| compound | system | method | remark | result |
|---|---|---|---|---|
| amorphous InGaZnO4 (cooled at 270 K/ps) | O atom (bonded to 1 Ga and 2 Zn; 2.48 Å from the defect) at interstitial H (charge +1; as a hydroxyl; nearest metals Ga at 2.4 Å, In at 2.6 Å, In at 2.8 Å, Zn at 2.9 Å and Ga at 3.1 Å) | r2SCAN | such values missed their lab check; a learned potential made the glass | nuclear quadrupole coupling constant C_Q of ¹⁷O 4.64 MHz; EFG tensor asymmetry 0.84 |
| amorphous 4:2:3 indium-gallium-zinc oxide | O atom (bonded to 2 In and 2 Ga; 3.41 Å from the defect) at an O vacancy holding two H (charge 0; as two H on metals; the missing O was bonded to 4 In; nearest metals In at 2.1 Å, In at 2.2 Å, In at 2.6 Å, In at 2.6 Å and In at 3.3 Å) | r2SCAN | such values missed their lab check; a learned potential made the glass | nuclear quadrupole coupling constant C_Q of ¹⁷O -1.92 MHz; EFG tensor asymmetry 0.71 |
| amorphous 10:1:1 indium-gallium-zinc oxide | O atom (bonded to 3 In and 1 Ga; to 2 In, 1 Ga and 1 Zn without the defect; 3.68 Å from the defect) at an O vacancy (charge +2; the missing O was bonded to 2 In and 1 Ga; nearest metals In at 2.0 Å, In at 2.2 Å, Ga at 2.3 Å, In at 3.6 Å and Zn at 3.8 Å) | HSE06 on r2SCAN geometries | such values missed their lab check; a learned potential made the glass; includes a lasting rearrangement of the glass | nuclear quadrupole coupling constant C_Q of ¹⁷O 1.77 MHz |
| amorphous In-Ga-Zn oxide (In:Ga:Zn = 1:2:1) | O atom (bonded to 1 In and 2 Ga at 1.85 to 2.14 Å), defect-free, quenched sample 4 | r2SCAN | such values missed their lab check; a learned potential made the glass | nuclear quadrupole coupling constant C_Q of ¹⁷O 4.83 MHz; EFG tensor asymmetry 0.49 |
| amorphous 2:1:1 indium-gallium-zinc oxide | O atom (bonded to 1 In, 1 Ga and 1 Zn; to 1 In, 2 Ga and 1 Zn without the defect; 2.56 Å from the defect) at an O vacancy (charge 0; the missing O was bonded to 1 In, 1 Ga and 1 Zn; nearest metals Zn at 1.5 Å, Ga at 1.7 Å, In at 2.1 Å, Ga at 2.9 Å and Zn at 3.5 Å) | r2SCAN | such values missed their lab check; a learned potential made the glass | nuclear quadrupole coupling constant C_Q of ¹⁷O -3.83 MHz; EFG tensor asymmetry 0.58 |
| amorphous 2:2:1 indium-gallium-zinc oxide | O atom (of a hydroxyl; neighbours Ga at 1.87 Å (which has 4 O), Ga at 2.05 Å (5 O); H at 0.997 Å; 1.0 Å from the defect) at interstitial H (charge +1; as a hydroxyl; nearest metals Ga at 2.2 Å, Ga at 2.5 Å, Ga at 2.7 Å, In at 2.8 Å and Ga at 3.3 Å) | LAK on r2SCAN geometries | such values missed their lab check; a learned potential made the glass; the sign means little, as η is near 1 | nuclear quadrupole coupling constant C_Q of ¹⁷O 4.81 MHz; EFG tensor asymmetry 0.99 |
| amorphous 5:1:3 indium-gallium-zinc oxide | O atom (bonded to 1 In, 1 Ga and 1 Zn at 1.84 to 2.12 Å), pristine, quenched model 2 | r2SCAN with semicore states | such values missed their lab check; a learned potential made the glass | nuclear quadrupole coupling constant C_Q of ¹⁷O 4.89 MHz |
| amorphous indium zinc oxide with an atomic In:Zn ratio of 1:5 | O atom (of a hydroxyl; neighbours Zn at 1.98 Å (which has 4 O), Zn at 2.00 Å (4 O), Zn at 2.13 Å (4 O); H at 0.968 Å; 0.97 Å from the defect) at interstitial H (charge +1; as a hydroxyl; nearest metals Zn at 2.5 Å, Zn at 2.5 Å, Zn at 2.6 Å, Zn at 2.7 Å and Zn at 2.8 Å) | HSE06 on r2SCAN geometries | such values missed their lab check; a learned potential made the glass; includes a lasting rearrangement of the glass | nuclear quadrupole coupling constant C_Q of ¹⁷O -6.94 MHz; EFG tensor asymmetry 0.09 |
| amorphous 3:1:1 indium-gallium-zinc oxide | O atom (bonded to 2 In and 1 Ga; 1.94 Å from the defect) at interstitial H (charge -1; as a hydroxyl; nearest metals In at 2.7 Å, In at 2.7 Å, In at 2.9 Å, In at 3.0 Å and Ga at 3.0 Å) | r2SCAN | such values missed their lab check; a learned potential made the glass; metals trap two of the electrons, and in HSE06 such forms are almost never as stable as charge +1; the sign means little, as η is near 1 | nuclear quadrupole coupling constant C_Q of ¹⁷O -2.97 MHz; EFG tensor asymmetry 0.95 |
| amorphous 2:1:2 indium-gallium-zinc oxide | O atom (bonded to 2 In and 2 Ga; 2.99 Å from the defect) at an O vacancy (charge 0; the missing O was bonded to 1 In, 1 Ga and 2 Zn; nearest metals Zn at 1.6 Å, Ga at 1.8 Å, Zn at 1.8 Å, In at 2.9 Å and Zn at 3.4 Å) | r2SCAN | such values missed their lab check; a learned potential made the glass | nuclear quadrupole coupling constant C_Q of ¹⁷O -1.23 MHz; EFG tensor asymmetry 0.56 |
| amorphous 1:3:2 indium-gallium-zinc oxide | O atom (bonded to 1 In, 2 Ga and 1 Zn; to 2 Ga and 1 Zn without the defect; 2.44 Å from the defect) at an O vacancy (charge +2; the missing O was bonded to 1 In, 1 Ga and 1 Zn; nearest metals In at 2.2 Å, Ga at 2.5 Å, Zn at 2.7 Å, Zn at 3.0 Å and Ga at 3.8 Å) | LAK on r2SCAN geometries | such values missed their lab check; a learned potential made the glass; includes a lasting rearrangement of the glass | nuclear quadrupole coupling constant C_Q of ¹⁷O -4.48 MHz |
| amorphous 1:1:2 indium-gallium-zinc oxide | O atom (bonded to 2 In and 2 Ga; 2.79 Å from the defect) at an O vacancy (charge 0; the missing O was bonded to 1 Ga and 3 Zn; nearest metals Ga at 1.4 Å, Zn at 1.7 Å, Zn at 2.0 Å, Zn at 2.2 Å and In at 2.9 Å) | r2SCAN | such values missed their lab check; a learned potential made the glass | nuclear quadrupole coupling constant C_Q of ¹⁷O -1.35 MHz; EFG tensor asymmetry 0.42 |
| amorphous gallium zinc oxide with an atomic Ga:Zn ratio of 5:1 | O atom (bonded to 3 Ga and 1 Zn; to 2 Ga and 1 Zn without the defect; 2.98 Å from the defect) at interstitial H (charge -1; as a hydroxyl; nearest metals Ga at 2.3 Å, Zn at 2.4 Å, Ga at 2.5 Å, Ga at 2.6 Å and Ga at 2.7 Å) | HSE06 on r2SCAN geometries | such values missed their lab check; a learned potential made the glass; metals trap two of the electrons, and in HSE06 such forms are almost never as stable as charge +1; includes a lasting rearrangement of the glass; the sign means little, as η is near 1 | nuclear quadrupole coupling constant C_Q of ¹⁷O -1.51 MHz |
| amorphous-phase Ga₂O₃ | O atom (bonded to 3 Ga at 1.86 to 1.94 Å) (the highest in coupling of 3 such), pristine, quenched model 2 | HSE06 on r2SCAN geometries | such values missed their lab check; a learned potential made the glass | nuclear quadrupole coupling constant C_Q of ¹⁷O 5.95 MHz |
| amorphous 5:1:6 indium-gallium-zinc oxide | O atom (bonded to 2 In and 1 Ga; 3.64 Å from the defect) at interstitial H (charge +1; as a hydroxyl; nearest metals Zn at 2.2 Å, Zn at 2.5 Å, In at 2.6 Å, In at 2.7 Å and Ga at 2.9 Å) | r2SCAN | such values missed their lab check; a learned potential made the glass | nuclear quadrupole coupling constant C_Q of ¹⁷O 4.77 MHz; EFG tensor asymmetry 0.66 |
| amorphous indium gallium oxide with an atomic In:Ga ratio of 1:1 | O atom (bonded to 2 In and 2 Ga at 1.90 to 2.15 Å), pristine, quenched model 2 | LAK on r2SCAN geometries | such values missed their lab check; a learned potential made the glass | nuclear quadrupole coupling constant C_Q of ¹⁷O 1.66 MHz |